Computed values

non-crystalline In-Zn oxide of metal composition In:Zn = 2:1, O atom (bonded to 1 In and 3 Zn; to 2 In and 3 Zn without the defect; 3.25 Å from the defect) at an O vacancy (charge +2; the missing O was bonded to 1 In and 3 Zn; nearest metals Zn at 2.0 Å, Zn at 2.0 Å, Zn at 2.3 Å, In at 2.7 Å and In at 3.3 Å)
functional: r2SCAN meta-GGA
remark: not checked against measurements; a learned potential made the glass; without the cell's charged background, about 0.2 eV higher per unit of positive charge; with the core hole its sign may differ
initial-state O 1s core-level shift (CLS) from the mean O binding energy in the defect-free film: 0.29 eV
initial-state oxygen 1s core-electron binding energy minus that of the same atom without the defect: -0.06 eV

Pca2₁ ZrO₂ with 3.12% Sr on cation sites, compensated by vacancies on 1.56% of O sites, biaxially strained (+1%) (111) film, single Zr₃₁SrO₆₃ SQS, coherent polarization reversal by exchange of the polar and nonpolar spacer layers
functional: r2SCAN+rVV10
cell volume per cation at the saddle point: 34.43 Å3
calculated energy band gap (at the transition state): 4.17 eV

SiH(CH₃)₃* → SiH(CH₃)₂* + CH₃* on Ni(111)
functional: rev-vdW-DF2
remark: it probably has a faster way to split
breaking Si-C bond distance at the TS: 2.14 Å
ν‡ (magnitude of the imaginary frequency, fixed slab): 248 cm^-1
q_Bader(ads) at the TS: -0.03 e
zero-point energy correction to the forward activation energy: -0.08 eV

LiF (100), reaction Li(C2H5)* → Li vacancy + Li(C2H5)(g) at a top Li atom (originally bonded to 5 F), cell area 1.18 nm²
functional: ωB97M-V//r2SCAN+rVV10
remark: not checked against measurements
E_des of the etch product: 3.06 eV

monoclinic (P21/c) Hf0.5Zr0.5O2 with Sn on 6.25% of the cation sites and uncompensated vacancies on 1.56% of the O sites, stress-free, one quasi-random Hf15Zr15Sn2O63 cell
functional: r2SCAN+rVV10
remark: not checked against measurements
energy relative to the polar orthorhombic Pca2_1 phase: -25.0 meV per formula unit

C in Fd-3m, Hf migration by the interstitial mechanism, path: the lowest for long-range travel, charge 0
functional: GGA-PBEsol
remark: a rival form or path lies close; the same calculation in r2SCAN missed its lab check
volume of migration, defined as +∂E_m/∂p: 1.4 Å3
dE_m/dε for in-plane biaxial strain, (001) plane (ε > 0 in tension, min. over orientations): -95 meV/%
biaxial strain sensitivity of the activation energy for migration, (001) plane, tension positive, signed maximum over orientations: -14 meV/%
(∂E_m/∂ε)_min over orientations, uniaxial stress along [110], tension positive: -444 meV/%
maximum strain derivative of the migration barrier over orientations, uniaxial stress along [110] (tensile strain positive): 431 meV/%

Si2CN4 in Aea2, Mg on Si's site
functional: DD-RSH-CAM
ZPL energy for electron capture by the -1 charge state: 4.89 eV
reorganization energy for electron capture by the q = -1 defect: 1.25 eV
average phonon energy for electron capture in charge state -1: 103 meV
lower bound on the Huang–Rhys factor S for electron capture in charge state -1: 12.1
classical barrier for nonradiative electron capture in the -1 charge state: 2.64 eV
emission peak energy for radiative electron capture in charge state -1: 3.64 eV

AlN(0001), with NH2 on three in four of the top Al atoms and NH3 on the rest, band of the symmetric N-H stretch of weakly hydrogen-bonded NH2 bonded to Al (6 modes per cell), 1.0 nm² cell
functional: r2SCAN+rVV10
remark: the slab has an unscreened polarization field
min. harmonic freq. in the band: 3477 cm^-1
maximum harmonic wavenumber among the band's modes: 3488 cm^-1

sapphire (Al₂O₃), vacancy–hydrogen complex (V_Al–Hᵢ), charge -1, spin 1/2, about C1 symmetry, nucleus: Al with 6 O at 1.84 to 1.99 Å, 1.87 Å from the atom with the most spin
functional: HSE06 hybrid DFT
remark: the isotropic part lacks core polarization
isotropic hyperfine parameter a for ²⁷Al: -19.4 MHz
axial hyperfine coupling constant b of ²⁷Al with A∥ = a + 2b: 1.30 MHz

zinc-blende InP, arsenic incorporated on the indium sublattice (As_In), charge +2, defect conc. 1E20 cm-3, w/o free-carrier scattering
functional: r2SCAN + T-matrix and Boltzmann transport
remark: this method missed its lab check on dopants that give free carriers; the defect's scattering is probably a little low
lattice contribution to the thermal conductivity at 200 K: 46.8 W m-1 K-1
lattice contribution to the thermal conductivity at 400 K: 25.0 W m-1 K-1
lattice contribution to the thermal conductivity at 600 K: 16.6 W m-1 K-1

amorphous Ga₂O₃, 108 O atoms, undefected host, quenched structure no. 4
functional: r2SCAN meta-GGA
remark: not checked against measurements; a learned potential made the glass
site-averaged O 1s binding energy shift ΔE_B neglecting final-state effects for the 97 atoms with a first coordination shell of 3 Ga, relative to the overall O average: 0.00 eV
site-averaged O 1s binding energy shift ΔE_B neglecting final-state effects for the 9 atoms with a first coordination shell of 4 Ga, relative to the overall O average: 0.12 eV

amorphous 1:1:2 indium-gallium-zinc oxide, O atom (bonded to 2 In and 2 Zn; to 1 In and 2 Zn without the defect; 3.06 Å from the defect) at an O vacancy holding one H (charge +1; as H on metal; the missing O was bonded to 2 In and 2 Zn; nearest metals In at 1.9 Å, Zn at 2.5 Å, In at 2.6 Å, Zn at 3.0 Å and Zn at 3.4 Å)
functional: r2SCAN meta-GGA
remark: not checked against measurements; a learned potential made the glass; without the cell's charged background, about 0.2 eV higher per unit of positive charge; with the core hole its sign may differ
initial-state O 1s core-level shift (CLS) from the mean O binding energy in the defect-free film: -0.10 eV
initial-state oxygen 1s core-electron binding energy minus that of the same atom without the defect: 0.11 eV

carbon-doped ZrO₂ in the polar Pca2_1 phase, C on 3.12% of cation sites, fully relaxed at zero stress, one Zr₃₁CO₆₄ special quasirandom structure, uniform switching path that exchanges the polar and spacer layers
functional: r2SCAN meta-GGA
remark: not checked against measurements
transition-state energy for polarization switching, relative to the initial polar state: 66.2 meV per formula unit
energy difference between the reversed and initial states at fixed dopant positions: 52.9 meV per formula unit
half of the polarisation reversal 2P_s along the c-axis: 44.5 μC cm⁻²

substitutional C on the O site in the TiN(001)/m-ZrO₂(010)/TiN(001) MIM stack, O-rich by 5.5 per nm², 3-fold Zr-coordinated site in m-ZrO₂, 10.0 Å from the electrode's outermost plane at interface 1, 9.2×10¹³ cm⁻²
functional: r2SCAN meta-GGA
remark: one site in one model
stable charge state for E_F at the electrode Fermi level: -1 e
Bader electron transfer from the defect to the electrode: -0.34
q_B(C), the net Bader charge: -1.42 e
shortest interatomic distance from the C atom to a bonded neighbor, Zr: 2.08 Å

C2/Mo₃Si(110) (Si-terminated)
functional: rev-vdW-DF2
remark: this method missed its lab check
energy of formation from CH₄(g) and H₂(g): 3.41 eV

substitutional nitrogen (N_O) with additional fluorine near the a-Al₂O₃/a-InGaZnO₄ heterointerface, 6.5 angstroms inside the InGaZnO₄ (amorphous) from interface 1
functional: HISS
remark: one site in one model; includes a wider rearrangement of the stack; an unsure charge correction; its depth differs with its charge; not checked against measurements
energy required to remove the F atom to a free neutral atom at fixed defect charge +4: 5.18 eV
E_bind of F (isolated-atom reference, positive = stable against loss of the atom), E_F at the amorphous InGaZnO₄ VBM: 5.18 eV
dissociation energy for release of a free F atom, E_F at midgap of a-InGaZnO₄: 4.54 eV